| formula | symmetry | case | theory | remark | result |
|---|---|---|---|---|---|
| zircon-type hafnium(IV) silicate | - | oxygen vacancy next to substitutional fluorine on the oxygen site (V_O–F_O), charge -1, atom: O with 1 Si at 1.75 Å and 2 Hf at 2.10 to 2.21 Å, 4.8 Å from the defect | HSE06 ΔSCF on r2SCAN geometries | such values missed their lab check | O 1s XPS chemical shift relative to the defect-free host -1.16 eV |
| amorphous In-Zn mixed oxide with a molar In-to-Zn ratio of 1:2 | - | O atom (neighbours Zn at 1.94 Å (which has 3 O), Zn at 2.03 Å (4 O), In at 2.19 Å (6 O), In at 2.28 Å (6 O); 2.77 Å from the defect) at an O vacancy holding one H (charge -1; as H on metal; the missing O was bonded to 4 Zn; nearest metals Zn at 1.8 Å, Zn at 1.8 Å, Zn at 2.0 Å, Zn at 2.1 Å and Zn at 2.9 Å) | HSE06 ΔSCF on r2SCAN geometries | not checked against measurements; a learned potential made the glass; it may ionize in a larger cell; metals trap two of the electrons, and in HSE06 such forms are almost never as stable as charge +1; without the cell's charged background, about 0.2 eV higher per unit of positive charge | O 1s BE shift vs. mean O BE of the defect-free film 0.23 eV |
| monoclinic HfO2 | P21/c | Sn on Hf's site next to Ta on Hf's site, charge -1, atom: O with 1 Ta at 1.90 Å, 1 Hf at 2.14 Å and 1 Sn at 2.32 Å, 1.9 Å from the defect | HSE06 ΔSCF on r2SCAN geometries | such values missed their lab check | O 1s XPS chemical shift vs. the equivalent site in the defect-free crystal -0.01 eV; ΔE_B(O 1s) relative to the perfect-crystal O site average -0.27 eV |
| hydroxylated hexagonal La2O3(0001) (10.0 OH/nm²) | - | O atom (in C4H10AlO; bonded to C and Al, and to La of the surface; accepting 2 H bonds from O) of the adsorbed product of the step O-H* + AlMe2(OiPr) → O-AlMe(OiPr)* + CH4, coverage 0.83 per nm² | PBEsol ΔSCF on r2SCAN+rVV10 geometries | its lab check passed, but had no case like this; one of several forms of this termination; the surface is metastable, as it has a lower form; the substrate's O line converged slowly; the product may have lower forms; a little less sure, as it converged slowly | binding energy offset of the oxygen 1s photoemission peak from the substrate's own peak 2.78 eV |